[r2SCAN+D4] Sb2TeSe2 [R-3m], orbitals: Sb Se Te: relative Te-p weight at the conduction band edge of the isolated layer = 0.00 %
[r2SCAN+rVV10] orthorhombic In1 Sc1 Te3 [Cmc2_1, orthorhombic], orbitals: In Sc Te: relative Te-p weight at the conduction band edge of the isolated layer = 14 %